Computed values

With HSE, we obtain for Y_{Zr}-Nb_{Zr} in monoclinic ZrO2 (space group P21/c, #14) (remark: shallow levels aren't counted) a highest thermodynamically stable charge state of 1 e and a most negative stable charge state of -2 e. Calculations on a (101)-oriented surface of Cu2GaBSe4 (space group I-4, #82) (Se termination above B, Se and Ga, from the bulk band edges) with HSE yield a CBM depth below vacuum of 3.69 eV. Calculations on neutral v_{Mo} in V5Mo4Mn (space group P4/mmm, #123) (Mo-rich environment, lattice site 2h, frac. coords 0.5 0.5 0.1) with r²SCAN (remark: ends as V on Mo's site beside a vacancy of V) yield a formation energy of 3.62 eV. Calculations on C8H4O4Zn (space group P21/c, #14) with r2SCAN+rVV10 yield an overall nucleus-to-nucleus thickness of the 2D sheet of 10.06 Å, a center-to-center distance between adjacent layers in the bulk of 9.81 Å and a closest atomic contact between neighboring layers of 2.30 Å. With r²SCAN, we obtain for a (131)-oriented surface of LaCoGe2 (space group Cmcm, #63) (Co termination above Ge) an electron work function of 3.68 eV. Calculations on V_{Ga} in zinc-blende GaP (space group F-43m, #216) with HSE (remark: v_Ga can rearrange into a lower defect) yield an E(−/0) - E_VBM of 0.58 eV, an E_CBM - E(−/0) of 1.65 eV, an E(2−/−) - E_VBM of 0.78 eV, an E_CBM - E(2−/−) of 1.46 eV, an E(3−/2−) - E_VBM of 1.10 eV and an E_CBM - E(3−/2−) of 1.13 eV. With HSE, we obtain for a (-111)-oriented surface of C14H20CuN4O12Zn (space group P-1, #2) (H termination above H, O, H2O2, H and C2H, from the bulk band edges) a VBM depth below vacuum of 5.72 eV. With HSE06 on a learned potential's paths, we obtain for La vacancy diffusion in LaSiP3 (space group P21/c, #14) (ion charge: 3, path: the easiest) a migration energy of 1.58 eV.